{"formula": "tantalum trialuminide (TaAl3)", "sg": "I4/mmm, #139", "case": "D0₂₂, [111] uniaxial-stress tension (transverse and shear stresses zero)", "xc": "r2SCAN meta-GGA", "stored elastic energy at 1% elongation [meV per atom]": 1.3, "stored elastic energy at 2.5% elongation [meV per atom]": 8.1, "stored elastic energy at 5% elongation [meV per atom]": 30.3, "stored elastic energy at 7.5% elongation [meV per atom]": 63.9, "stored elastic energy at 10% elongation [meV per atom]": 106.5, "stored elastic energy at 12.5% elongation [meV per atom]": 154.6}
{"formula": "palladium (Pd)", "sg": "Fm-3m, #225", "case": "under (111)[-1-12] shear, all other stress components relaxed", "xc": "r2SCAN meta-GGA", "remark": "a lower, probably false magnetic state was set aside; past the first instability in r2SCAN", "energy increase ΔE relative to the unsheared crystal at 23.6% shear strain [meV per atom]": 82.2, "energy increase ΔE relative to the unsheared crystal at 24.5% shear strain [meV per atom]": 87.4, "energy increase ΔE relative to the unsheared crystal at 25.4% shear strain [meV per atom]": 92.8, "energy increase ΔE relative to the unsheared crystal at 26.2% shear strain [meV per atom]": 98.0, "energy increase ΔE relative to the unsheared crystal at 28% shear strain [meV per atom]": 108.7, "energy increase ΔE relative to the unsheared crystal at 31.5% shear strain [meV per atom]": 129.5}